## Zn2SiO4 (zinc silicate) in No. 121
DFT (PBEsol) results
lowest optical phonon frequency at Γ (imaginary shown as negative): 138.2 cm⁻¹
average high-frequency dielectric constant: 3.288
mean long-wavelength refractive index: 1.813
double refraction (ne − no): -0.009
lab value: Zn2SiO4 (phase not stated): size of the birefringence = 0.009 (at 589 nm, biaxial form); Zn2SiO4 (willemite, R-3): refractive index = 1.691 (at 589 nm)

## ScLuS2BrCl in No. 25
vdW-DF results
lowest optical phonon frequency at Γ (imaginary shown as negative): 58.91 cm⁻¹

## ordered In0.25Al0.75P0.75As0.25 in No. 6, keeping the GaAl3P3As lattice
GFN1-xTB (tight binding) results
lowest optical phonon frequency at Γ (imaginary shown as negative): 26.64 cm⁻¹

## Sc2RuNi in P4/mmm
AM05 results
lowest optical phonon frequency at Γ (imaginary shown as negative): 144.9 cm⁻¹

## InScS2 in No. 160
MACE-MPA-0 (machine-learned potential) results
lowest optical phonon frequency at Γ (imaginary shown as negative): 44.83 cm⁻¹

## AgPtTi2 in No. 123
EAM (force field) results
lowest optical phonon frequency at Γ (imaginary shown as negative): 100.6 cm⁻¹

## Ga2Al2AsP3 in P3m1
PET-OMat-S (machine-learned potential) results
lowest optical phonon frequency at Γ (imaginary shown as negative): 55.85 cm⁻¹

## Na2TeBr4I2 in No. 87
MACE-MPA-0 (machine-learned potential) results
lowest optical phonon frequency at Γ (imaginary shown as negative): -34.70 cm⁻¹

## LuFCl2 in No. 15, P = 8 GPa
r2SCAN meta-GGA results
lowest optical phonon frequency at Γ (imaginary shown as negative): 94.52 cm⁻¹
average high-frequency dielectric constant: 3.520
mean long-wavelength refractive index: 1.876

## Au5La in No. 123
HSE06 hybrid DFT results
lowest optical phonon frequency at Γ (imaginary shown as negative): 44.62 cm⁻¹

## D03 WTa3
r2SCAN meta-GGA results
lowest optical phonon frequency at Γ (imaginary shown as negative): 148.1 cm⁻¹
EPC constant λ: 0.642
mean free path of electrons at 300 K: 5.494 nm

## CsCl-type AlIr, -0.75% uniaxial deformation along [001]
r2SCAN meta-GGA results
lowest optical phonon frequency at Γ (imaginary shown as negative): 295.7 cm⁻¹

## ordered LiBa0.5Sr0.5Sb in No. 164
AM05 results
lowest optical phonon frequency at Γ (imaginary shown as negative): 63.83 cm⁻¹

## AuLiO2 in No. 12
DFT (PBEsol) results
lowest optical phonon frequency at Γ (imaginary shown as negative): -111.7 cm⁻¹
average high-frequency dielectric constant: 5.905
absorption edge at α = 10 μm⁻¹: 2.076 eV
589 nm reflectivity: 27.95 %
refractive index at a wavelength of 589 nm: 3.151
optical extinction coefficient at a wavelength of 589 nm: 0.511

## ordered Si0.25Ge0.75 in No. 160, -1.5% biaxial strain parallel to (0001)
GFN1-xTB (tight binding) results
lowest optical phonon frequency at Γ (imaginary shown as negative): 45.52 cm⁻¹

## In2AlP2As in Cm
HSE06 hybrid DFT results
lowest optical phonon frequency at Γ (imaginary shown as negative): 48.87 cm⁻¹

## B19 nitinol
MACE-MPA-0 (machine-learned potential) results
lowest optical phonon frequency at Γ (imaginary shown as negative): 108.2 cm⁻¹

## ordered Ba0.5Sr0.5ZnSn in No. 164
PET-OMat-S (machine-learned potential) results
lowest optical phonon frequency at Γ (imaginary shown as negative): 50.12 cm⁻¹

## SnAuBa in No. 187
r2SCAN meta-GGA results
remark: doubtful: it relaxed to a cell whose proportions differ from the given one's by over 8%
lowest optical phonon frequency at Γ (imaginary shown as negative): 63.72 cm⁻¹

## zinc-blende ZnO, +3% uniaxial deformation along [001]
DFT (PBEsol) results
lowest optical phonon frequency at Γ (imaginary shown as negative): 375.1 cm⁻¹
lattice thermal conductivity at 300 K, averaged over x, y and z: 50.35 W/(m·K)
lattice thermal conductivity κ⊥ (normal to c) at 300 K: 49.29 W/(m·K)
c-axis lattice thermal conductivity at 300 K: 52.49 W/(m·K)
κl,avg (300 K, no isotope scattering): 56.21 W/(m·K)
lab value: unstrained ZnO (P63mc): thermal conductivity = 60 W/(m K) (ceramic, 298 K, 0.5% porosity), thermal conductivity = 54 W/(m K) (single crystal, along c, 300 K); unstrained ZnO (wurtzite, P63mc): thermal conductivity = 60 W/(m K) (in the basal plane)

## Al4P3As in P-4m2, +2% biaxial strain in the (001) plane, other dimensions held
GFN1-xTB (tight binding) results
lowest optical phonon frequency at Γ (imaginary shown as negative): 80.40 cm⁻¹

## 1T-HfSe2 in P-3m1, at 2 GPa
rev-vdW-DF2 results
lowest optical phonon frequency at Γ (imaginary shown as negative): 98.05 cm⁻¹

## PtAlSn in F-43m
PET-OMAD-S (machine-learned potential) results
lowest optical phonon frequency at Γ (imaginary shown as negative): 162.8 cm⁻¹

## 2H-silicon carbide
GFN1-xTB (tight binding) results
lowest optical phonon frequency at Γ (imaginary shown as negative): 232.6 cm⁻¹